First-principles data

Formula  Symmetry  Theory  Result
AuPtMg  Cm, no. 8  DFT-r2SCAN  states at the Fermi level per eV per atom of its element (Pt 5d) 0.17; states at the Fermi level per eV per atom of its element (Au 5d) 0.061
GaIrLa₃  P1̄, no. 2  DFT-r2SCAN  electrons per atom (filled shells, La 5d) 2.1; band centre from the Fermi level (filled shells, La 5d) -1.85 eV; electrons per atom (filled shells, La 4f) 0.2; band centre from the Fermi level (filled shells, La 4f) -1.72 eV; electrons per atom (filled shells, Ir 5d) 7.9; band centre from the Fermi level (filled shells, Ir 5d) -2.82 eV